Simulation summary

Crystal  Space group  Method  Enthalpy of formation [eV atom⁻¹]
ZnAlSbTe  R3m, no. 160  r2SCAN+rVV10  -0.38
Tb$_2$MgTiO$_6$  P2$_1$/c, no. 14  r2SCANh  -3.63
YTaN$_2$  Pnma, no. 62  DFT (r2SCAN)  -1.63
Li$_3$Cu$_2$Zn$_4$  P-3m1, no. 164  DFT (r2SCAN)  -0.17
Ti$_2$VC$_3$  Immm, no. 71  DFT (r2SCAN)  -0.83
CePd2Zn3  #191  DFT (r2SCAN)  -0.61
La$_3$Zn$_3$Ge$_2$SbO$_{14}$  P321, no. 150  hybrid DFT (HSE06)  -2.31
CeFe4Al8  I4/mmm  DFT (r2SCAN)  -0.36